Computed values

Q: What does r2SCAN+SOC give for the point defect Ir(Pt) in Al3 Pt1 Y4 in Pmm2 (site fraction 1/4)?
A: The substitutional energy is 0.78 eV.

Q: What does r²SCAN give for the point defect Ba(Rb) (site 1 of 2) in rubidium chloride (RbCl) in R3m (site fraction 1/14) (remark: doubtful)?
A: The substitutional energy is 0.86 eV.